crystal; space group; theory; result
V5W4Rh; P4/mmm; r2SCAN; "mean Bader effective charge Q_B of V 0.82 e; mean Bader effective charge Q_B of W -0.72 e; mean Bader effective charge Q_B of Rh -1.18 e"
W2Fe; I4/mcm; r2SCAN; "mean Bader effective charge Q_B of W 0.35 e; mean Bader effective charge Q_B of Fe -0.70 e"
GdZnInTe3; Cmcm; r2SCAN+rVV10; "mean Bader effective charge Q_B of Gd 1.72 e; mean Bader effective charge Q_B of Zn 0.47 e; mean Bader effective charge Q_B of In 0.59 e; mean Bader effective charge Q_B of Te -0.93 e"
TmMgGa; P-62m; r2SCAN; "mean Bader effective charge Q_B of Tm 1.40 e; mean Bader effective charge Q_B of Mg 1.42 e; mean Bader effective charge Q_B of Ga -2.81 e"